Calculated properties

* orthorhombic RbH₂OF in Pnma, substitutional Br impurity at the F site (BrF), 1 in every 8 substituted: PBEsol+D3 (remark: doubtful: it includes the strain energy of another functional's geometry) substitutional energy 2.63 eV
* Ca2Rh3AgO8 in R3m: HSE12s calculated widest DOS gap near the Fermi level EF 2.357 eV
* rhombohedral Cu₂Cr₃SbSe₈ in R3̄m, neutral missing Se atom (VSe) (next to 2 Cr, 1 Cu and 1 Sb), 28-atom host supercell, chemical potentials taken from the elemental phases: OFR2 (remark: doubtful: it includes the strain energy of another functional's geometry) formation energy E_f 2.05 eV
* Ba2CuF6 in Cmce, neutral F vacancy (3-fold site), 36-atom cell: r²SCAN+rVV10 calculated widest DOS gap near the Fermi level EF 1.873 eV, calculated energy gap between occupied and unoccupied states 0.000 eV
* tetragonal V₃Mo₂Pd in P4/mmm, (101) surface plane, 8.7 Å thick film: r2SCAN mean nearest-neighbour (NN) spacing 2.543 Å, slab thickness d between the centres of the outermost atoms 7.568 Å, shortest interatomic distance 2.370 Å
* orthorhombic KIO₂F₂ in Pca2₁, (100) surface plane, 12.4 Å thick film: HSE06 electron affinity 1.28 eV
* orthorhombic ScTaC₂ in Pmmn, substitutional B impurity at the C site (BC) (next to 2 Sc and 4 Ta), 6.25% B doping: revTPSS electronic DOS in a window of about ±0.4 eV centered on the Fermi energy 0.200 states/eV per atom
* Sn2Si4CGe5 in R3: BEEF-vdW (remark: doubtful: it includes the strain energy of another functional's geometry) formation energy from the elements 0.27 eV per atom
* trigonal PdAuAgIn₂ in P3m1: r2SCAN calculated band gap 0.00 eV
* orthorhombic Ta₈Pt in Fmmm, substitutional Ti impurity at the Ta site (TiTa) (next to 8 Ta), 1 in every 32 substituted: HSE06 (remark: doubtful: it includes the strain energy of another functional's geometry) substitutional energy 0.26 eV
* hexagonal Ti₅NiSb₃ in P6₃/mcm, substitutional Zr impurity at the Ti site (ZrTi) (8-fold site), 1 in every 20 substituted: r2SCAN a 8.176 Å, unit-cell parameter c 5.453 Å, mean distance between the dopant and its 8 nearest neighbours 2.890 Å, volumetric strain based on volume per atom 1.111 %
* monoclinic Zr₁₀FeSb₅ in C2, neutral missing Sb atom (VSb) (next to 2 Fe and 8 Zr), 32-atom host supercell, chemical potentials taken from the elemental phases: BEEF-vdW (remark: doubtful: it includes the strain energy of another functional's geometry) formation energy E_f 3.83 eV
* orthorhombic NbSiC₂ in Pmn2₁, (100) surface plane, 9.5 Å thick film: HISS electronic DOS in a window of about ±0.2 eV centered on the Fermi energy 0.169 states/eV per atom
* monoclinic MgCd₃S₂Te₂ in Cm: PBEsol electron effective mass m* 0.11 m₀
* rhombohedral Nb₂CSb in R3̄m, neutral missing Nb atom (VNb), 28-site supercell: r²SCAN+SOC electronic DOS in a window of about ±0.4 eV centered on the Fermi energy 0.522 states/eV per atom
* monoclinic ScBi₃S₆ in P2₁/m, (001) surface plane, 11.0 Å thick film: PBEsol electron affinity 3.83 eV